Re2TiS4Se2 (space group P3m1, No. 156), in the unit cell of NbRe2S4Se2 / r²SCAN+D3(BJ) / density of states within about 0.2 eV of the Fermi level: 0.539 states/eV per atom
YB (space group Cmcm, No. 63) / WC / density of states within about 0.2 eV of the Fermi level: 0.667 states/eV per atom / mean Fermi velocity: 3.998 10⁵ m/s
NiRuF6 (space group P312), -3% uniaxial strain along [1-100] / PBEsol / density of states within about 0.2 eV of the Fermi level: 0.600 states/eV per atom / spin polarisation near the Fermi level: -99.83 % / largest spin moment on one atom: 1.690 μB / energy relative to the unstrained cell: 2.822 meV/atom / uniaxial stress, positive in tension: -2.493 GPa
InAgSb (space group R3m, No. 160) / LDA / density of states within about 0.2 eV of the Fermi level: 0.391 states/eV per atom / mean Fermi velocity: 10.36 10⁵ m/s
Cu4Au3Rh (space group I4/mmm, No. 139) / r2SCAN / density of states within about 0.2 eV of the Fermi level: 0.347 states/eV per atom / shear modulus (Hill average): 46.02 GPa / Young's modulus (Hill average): 126.6 GPa / elastic constant C11: 238.6 GPa / elastic constant C12: 115.4 GPa / elastic constant C13: 161.0 GPa
GaCoGe (space group P4/nmm, No. 129), (001) biaxial strain, ε = -2.4% / PBEsol / density of states within about 0.2 eV of the Fermi level: 0.467 states/eV per atom / spin polarisation near the Fermi level: 21.63 % / largest spin moment on one atom: 0.384 μB / magnetocrystalline anisotropy (positive for an easy axis): 0.013 meV/atom / magnetocrystalline anisotropy per volume (positive for an easy axis): 0.151 MJ/m³ / orbital moment of the most magnetic element: 0.021 μB
Hf2ZrSe4Te2 (space group P3m1, No. 156) / r²SCAN+rVV10 / density of states within about 0.2 eV of the Fermi level: 0.141 states/eV per atom
V3NbW2Ag2 (space group Pmm2), at 3 GPa / r2SCAN / density of states within about 0.2 eV of the Fermi level: 1.003 states/eV per atom
Ni6CrP (space group P4/mmm, No. 123) / PBEsol / density of states within about 0.2 eV of the Fermi level: 1.068 states/eV per atom / spin polarisation near the Fermi level: 42.48 % / largest spin moment on one atom: 1.953 μB
Al3PBi2 (space group P4/mmm, No. 123) / r²SCAN+rVV10 / density of states within about 0.2 eV of the Fermi level: 0.432 states/eV per atom
Nb6AlGa (space group Pm-3), on the lattice of Nb6AlSn / PBEsol / density of states within about 0.2 eV of the Fermi level: 1.487 states/eV per atom
TiTaCu5Pt (space group Pmm2), -1.2% biaxial strain in the (001) plane / HSE06 / density of states within about 0.2 eV of the Fermi level: 0.501 states/eV per atom
Al2Co (space group I4/mmm, No. 139) / PBEsol / density of states within about 0.2 eV of the Fermi level: 0.507 states/eV per atom / mean Fermi velocity: 3.117 10⁵ m/s / shear modulus (Hill average): 71.09 GPa / Young's modulus (Hill average): 184.5 GPa / Poisson's ratio (Hill average): 0.298
SnCN2 (space group P6_3/mmc, No. 194) / r2SCAN / density of states within about 0.2 eV of the Fermi level: 0.038 states/eV per atom
Al2InMn (space group I4/mmm, No. 139) / PBEsol / density of states within about 0.2 eV of the Fermi level: 0.377 states/eV per atom / mean Fermi velocity: 3.674 10⁵ m/s / spin polarisation near the Fermi level: 57.46 % / largest spin moment on one atom: 2.107 μB / magnetocrystalline anisotropy (positive for an easy axis): 0.061 meV/atom / magnetocrystalline anisotropy per volume (positive for an easy axis): 0.627 MJ/m³
Zn2PdY3 (space group P4/mmm, No. 123) / PBEsol / density of states within about 0.2 eV of the Fermi level: 0.689 states/eV per atom
InPdPtLa (space group P6_3mc, No. 186) / PBEsol / density of states within about 0.2 eV of the Fermi level: 0.514 states/eV per atom
La3GeN2 (space group I4/mmm) / WC / density of states within about 0.2 eV of the Fermi level: 0.677 states/eV per atom
LaY2RhPd2Al3 (space group Amm2), -1.5% uniaxial strain along [001] / WC / density of states within about 0.2 eV of the Fermi level: 0.669 states/eV per atom
Ti6ZnGa (space group Pm-3) / PBEsol / density of states within about 0.2 eV of the Fermi level: 0.807 states/eV per atom
Ni5Co (space group Cmmm, No. 65) / r2SCAN / density of states within about 0.2 eV of the Fermi level: 1.061 states/eV per atom / spin polarisation near the Fermi level: -73.05 % / largest spin moment on one atom: 1.935 μB
NiCoB2 (space group Pmc2_1, No. 26) / mBEEF / density of states within about 0.2 eV of the Fermi level: 0.561 states/eV per atom
CuPdCa2P2 (space group P-6m2, No. 187), (0001) biaxial strain, ε = +1% / r2SCAN / density of states within about 0.2 eV of the Fermi level: 0.238 states/eV per atom / energy relative to the unstrained cell: 2.744 meV/atom / mean in-plane stress, positive in tension: 2.353 GPa
WZnN2 (space group P6_3mc, No. 186), at a pressure of 5 GPa / PBEsol / density of states within about 0.2 eV of the Fermi level: 0.036 states/eV per atom
IrPd2 (space group I4/mmm), at 12 GPa / r2SCAN / density of states within about 0.2 eV of the Fermi level: 1.612 states/eV per atom / mean Fermi velocity: 3.499 10⁵ m/s
cubic Laves phase W2Hf / PBEsol / density of states within about 0.2 eV of the Fermi level: 0.443 states/eV per atom
InNiMg5 (space group P4/mmm, No. 123) / HSE06 / density of states within about 0.2 eV of the Fermi level: 0.304 states/eV per atom
Sc3N (space group R-3c) / TPSS / density of states within about 0.2 eV of the Fermi level: 1.337 states/eV per atom
Ce2N2Cl5 (space group Cmmm, No. 65), at a pressure of 2 GPa / HSE06 (remark: doubtful) / density of states within about 0.2 eV of the Fermi level: 0.564 states/eV per atom
Ta7Ti (space group P4/mmm, No. 123), under uniaxial strain of -1% in the [001] direction / r2SCAN / density of states within about 0.2 eV of the Fermi level: 1.433 states/eV per atom / energy relative to the unstrained cell: 0.811 meV/atom / uniaxial stress, positive in tension: -1.343 GPa
GaPt5As (space group P4/mmm, No. 123), [100]–[001] shear strain: +3% / PBEsol / density of states within about 0.2 eV of the Fermi level: 0.170 states/eV per atom / energy relative to the unstrained cell: 3.582 meV/atom / shear stress: 2.448 GPa
GaHgLa (space group P6_3/mmc, No. 194) / LDA / density of states within about 0.2 eV of the Fermi level: 0.797 states/eV per atom